Calculations on the gas-phase dissociation PtCl2(cod) → PtCl(cod) + Cl (cod: 1,5-cyclooctadiene) with ωB97M-V//ωB97X-D3(BJ) (remark: not checked against measurements) yield an energy required to break the bond at T = 0 K of 3.63 eV.
With PBE0-D3(BJ)//ωB97X-D3(BJ), we obtain for the gas-phase dissociation Mo(vtms)(CO)4 → Mo(CO)4 + SiMe3(vinyl) (vtms: vinyltrimethylsilane) (remark: not checked against measurements; a structure keeps a stray imaginary mode) an energy required to break the bond at T = 0 K of 1.61 eV.
With r²SCAN-D4//ωB97X-D3(BJ), we obtain for the gas-phase dissociation InCl2(hmds) → InCl(hmds) + Cl (hmds: bis(trimethylsilyl)amido) (remark: not checked against measurements) an energy required to break the bond at T = 0 K of 3.81 eV.
With PBE0-D3(BJ)//ωB97X-D3(BJ), we obtain for the gas-phase dissociation Mn(CF3)(CO)5 → Mn(CO)5 + CF3 (remark: not checked against measurements) an energy required to break the bond at T = 0 K of 2.17 eV.